Q: What does DFT (r2SCAN) give for Al on Si's site next to interstitial C in diamond cubic Si in Fd-3m (charge 0, C2v symmetry, local vibrational mode: the 2nd highest of 3, shared by the defect's C and Al)?
A: The harmonic wavenumber is 766 cm-1, the harmonic wavenumber (64-site cell, one k-point) is 758 cm-1 and the harmonic wavenumber (¹³C in place of ¹²C at the defect's C) is 745 cm-1.

Q: What does rev-vdW-DF2 give for the band of the in-plane vibration of H bonded to three Co (the 2nd highest in wavenumber of 4 such; 19 modes per cell) on Co(0001), with a full layer of H in fcc hollows (0.8 nm² cell) (remark: such values missed their lab check in r2SCAN+rVV10)?
A: The harmonic wavenumber (intensity-weighted mean) is 1032 cm-1.

Q: What does ωB97X-D3(BJ) give for gaseous Mo(OH) (name: hydroxomolybdenum)?
A: The harmonic wavenumber (mode 1 of 3 in ascending order) is 639 cm-1, the harmonic wavenumber (mode 2 of 3 in ascending order) is 653 cm-1 and the harmonic wavenumber (mode 3 of 3 in ascending order) is 3883 cm-1.

Task: estimate the RPBE at r2SCAN's lattice result for Si on Ga's site next to interstitial H in zinc-blende GaAs in F-43m (charge 0, C3v symmetry, local vibrational mode: the 3rd highest of 3, 2-fold degenerate).
Answer: harmonic wavenumber (64-site cell, one k-point) 394 cm-1